Simulation summary

Al₂CuY (C2/m), neutral V_Y (20-fold site), supercell size: 36 atoms, reference: pure elements
functional: r2SCAN
energy of formation: 3.9 eV

L12 trinickel aluminide, Re_Ni, on 1 of 24 sublattice sites
functional: PBEsol
DOS near EF (about ±0.4 eV): 0.954 states/eV per atom
net spin magnetization integrated over the cell: 0.000 μ_B
largest on-site spin moment: 0.000 μ_B
spin polarization P close to the Fermi level: -3.53 %

In3Ga2AlSb6 (P2), neutral Al-on-Ga antisite, 24-atom cell, from the pure elements
functional: TM
remark: doubtful: it includes the strain energy of another functional's geometry
energy of formation: 0.0 eV

Cu₂AgNi(100) slab (I4/mmm), 5.6 Å slab
functional: HSE06
remark: doubtful: it includes the strain energy of another functional's geometry
specific surface energy: 1.4 J/m2

Ti₆GeSi₂ (P31m)
functional: PBEsol
DOS near EF (about ±0.4 eV): 0.703 states/eV per atom

CaNi4Sn6 (I-42m), (001) surface, 9.4 Å film
functional: r²SCAN+rVV10
DOS near EF (about ±0.2 eV): 0.454 states/eV per atom

NbAgRb₂S₄, thin film exposing the (010) face, film thickness ~14 Å
functional: HISS+SOC
CBM depth below vacuum: 2.8 eV

GaPt₆Hf (P4/mmm)
functional: TM
DOS near EF (about ±0.4 eV): 0.479 states/eV per atom